DFT results

crystal, symmetry, method, calculated band gap [eV]
Ge2SeTe, R-3m, GGA-PBE, 0.15
SnSi2C3, P3m1, GW (G₀W₀@PBE), 1.14